Zn₅SeTe₄ in I4̄, (100) face, t_film = 9.5 Å / HSE06@PBE / conduction band minimum below the vacuum level 3.58 eV
In₃GaSe₄, freestanding sheet / PBEsol+D3 (remark: doubtful) / conduction band minimum below the vacuum level 4.10 eV
MgGeN₂ in R3m, (112̄0) face, t_film = 4.8 Å / HSE06@PBE / conduction band minimum below the vacuum level 4.20 eV
Rb₂LiFeF₆ in P3̄m1, (112̄0) face, t_film = 9.1 Å / DFT-PBE / conduction band minimum below the vacuum level 4.89 eV